First-principles data

According to r2SCAN+U, Bi1 Co1 O6 Os1 in P312 has a local magnetic moment on Co of 0.04 Bohr magnetons, a local magnetic moment on Os of 0.93 Bohr magnetons and a local magnetic moment on O of 0.07 Bohr magnetons. According to r2SCAN, Cr1 Rh8 in I4/mmm has a local magnetic moment on Cr of 2.52 Bohr magnetons. According to r2SCAN, Hf2Co2In in Immm has a local magnetic moment on Hf of -0.14 Bohr magnetons and a local magnetic moment on Co of 1.12 Bohr magnetons. At the r2SCAN level, Co2 Ni1 Ti6 in Fmmm shows a local magnetic moment on Co of 1.27 Bohr magnetons and a local magnetic moment on Ni of 0.37 Bohr magnetons. According to r2SCAN, Al4 Pd5 Zr1 in P4/mmm has a local magnetic moment on Zr of 0.09 Bohr magnetons. At the r2SCAN level, Yb2O2Te in P-3m1 shows a local magnetic moment on Yb of 0.67 Bohr magnetons and a local magnetic moment on Te of 0.06 Bohr magnetons. At the r2SCAN+U level, Ce3 Cl3 O6 W1 in P6_3/m shows a local magnetic moment on Ce of 0.94 Bohr magnetons. At the r2SCAN+U level, AcCo2PaO6 in R-3 shows a local magnetic moment on Co of 2.57 Bohr magnetons and a local magnetic moment on O of 0.08 Bohr magnetons. At the r2SCAN level, Ce2 N7 P3 in C2/c shows a local magnetic moment on Ce of 0.94 Bohr magnetons. At the r2SCAN level, Co2 Fe1 Ni9 in P4/mmm shows a local magnetic moment on Fe of 3.16 Bohr magnetons and a local magnetic moment on Co of 2.05 Bohr magnetons. At the r2SCAN+rVV10 level, Li2 Mn1 Te4 U1 in P2/m shows a local magnetic moment on Mn of 4.48 Bohr magnetons and a local magnetic moment on U of 2.27 Bohr magnetons. At the r2SCAN+U level, Cu2 O24 P6 Ti3 V1 in P1 shows a local magnetic moment on V of 1.43 Bohr magnetons. At the r2SCAN level, Sc4Mg in I4/m shows a local magnetic moment on Sc of 0.50 Bohr magnetons and a local magnetic moment on Mg of 0.07 Bohr magnetons. At the r2SCAN level, Al2 Cr1 Ir2 Ni1 Zr2 in P-4m2 shows a local magnetic moment on Zr of -0.10 Bohr magnetons, a local magnetic moment on Cr of 3.18 Bohr magnetons, a local magnetic moment on Ni of -0.77 Bohr magnetons and a local magnetic moment on Al of -0.05 Bohr magnetons. At the r2SCAN+U level, K2CuUCl8 in P2/m shows a local magnetic moment on Cu of -0.17 Bohr magnetons and a local magnetic moment on U of 1.30 Bohr magnetons. At the r2SCAN+U level, Mn1 O24 P6 V3 in P1 shows a local magnetic moment on Mn of 2.59 Bohr magnetons. According to r2SCAN+U, Sr3Fe2TiO9 in P-3m1 has a local magnetic moment on Fe of 3.48 Bohr magnetons and a local magnetic moment on Ti of 0.06 Bohr magnetons. According to r2SCAN, Cu1 S8 V4 in F-43m has a local magnetic moment on Cu of -0.18 Bohr magnetons and a local magnetic moment on V of 1.30 Bohr magnetons. At the r2SCAN level, Fe4Rh3Ir in Pmmm shows a local magnetic moment on Ir of 0.99 Bohr magnetons. At the r2SCAN level, B2 Fe4 Ta1 in Cmmm shows a local magnetic moment on Ta of -0.10 Bohr magnetons and a local magnetic moment on B of -0.06 Bohr magnetons. At the r2SCAN+rVV10 level, Bi2 Na2 Pa1 Se6 in C2/m shows a local magnetic moment on Pa of 0.98 Bohr magnetons. At the r2SCAN level, Co2 W1 in P6_3/mmc shows a local magnetic moment on W of 0.14 Bohr magnetons. At the r2SCAN level, La3Sc2Ag3 in Immm shows a local magnetic moment on Sc of 0.26 Bohr magnetons. According to r2SCAN, Fe8 Mo3 Zr1 in P3m1 has a local magnetic moment on Zr of -0.32 Bohr magnetons.